Computed values

Within r2SCAN+rVV10, a sheet of graphite (C) (space group P6$_3$/mmc) (1 layer) is found to have a cleaving energy of 0.36 J/m^2. A neutral chromium vacancy in CrGaO$_3$ (space group R3c) (40-atom cell, from the pure elements) was studied in DFT (PBEsol), where its ΔE$_f$ equals 4.33 eV. Within r2SCAN+D3(BJ)+SOC, a (100) film of Te (about 11 Å thick, with Se for the outermost Te) (remark: doubtful) is found to have a DOS near E$_F$ (about ±0.2 eV) of 0.445 states/eV per atom. Nb$_3$VO$_8$ (space group C222) was studied in LAK, where its DOS near E$_F$ (about ±0.4 eV) equals 0.274 states/eV per atom. Within DFT (PBE), W4TaMo3 (space group Pm) is found to have a formation energy from the elements of 0.08 eV per atom. Within DFT (PBEsol), substitutional silicon on the phosphorus site (next to 1 Al and 3 Sc) in ScAlP$_2$ (space group P3m1) (5.56% Si) is found to have a net spin magnetization integrated over the cell of 1 Bohr magnetons and a maximum local spin moment of 0.211 Bohr magnetons. Within MACE-MPA-0 (machine-learned potential), Hg substituting for Ga (site 1 of 2) in In3Ga2AlN6 (space group Cm) (1 in 6) is found to have a substitutional energy of 3.87 eV. Within PET-OMAD-S (machine-learned potential), Hf$_2$Zr$_2$CN$_3$ (space group Cmmm) is found to have a B$_0$ of 241 GPa. Substitutional cadmium on the aluminum site (6-fold site) in YAl$_3$N$_4$ (space group C2/m) (1 in 12) was studied in r2SCAN+rVV10 (remark: doubtful: it includes the strain energy of another functional's geometry), where its substitutional energy equals 4.82 eV. A sheet of Ta$_3$Se$_5$S was studied in MACE-MPA-0 (machine-learned potential) (remark: doubtful: the cell and its end members may not have kept one structure), where its mixing energy relative to isostructural TaS$_2$ and TaSe$_2$ sheets equals -1.834 meV/atom. Within DFT (LDA), CrO$_3$ (space group Ama2) is found to have a computed maximum gap around the Fermi energy of 1.873 eV and a computed occupied-unoccupied gap of 1.873 eV. In the lab, CrO3 (Ama2) shows an optical gap of 2.0 eV (crystalline). A neutral silicon vacancy in alpha-quartz SiO$_2$ (27-atom cell) was studied in DFT (PBEsol), where its net spin magnetization integrated over the cell equals 4 Bohr magnetons and its maximum local spin moment equals 0.828 Bohr magnetons. The (001) surface of Al4GeO8 (space group C2/m) (15.1 Å film) was studied in DFT (PBEsol), where its surface energy σ equals 1.66 J/m^2. P substituting for C (next to 1 In and 3 V) in InVC2 (space group R3m) (25% P) was studied in DFT (PBEsol) (remark: doubtful: the moment doesn't fit the electron count, so bands are partly filled on this k-mesh), where its net spin magnetization integrated over the cell equals 0.795 Bohr magnetons and its maximum local spin moment equals 0.658 Bohr magnetons. ordered InBr$_{0.25}$Cl$_{0.25}$I$_{0.5}$ (space group Cm) was studied in LAK (remark: doubtful: it includes the strain energy of another functional's geometry), where its formation energy from the elements equals -0.88 eV per atom. ordered In$_{0.5}$Ga$_{0.5}$P$_{0.5}$As$_{0.5}$ (space group R3m) was studied in DFT (PBE), where its atomic volume equals 25.1 A^3/atom.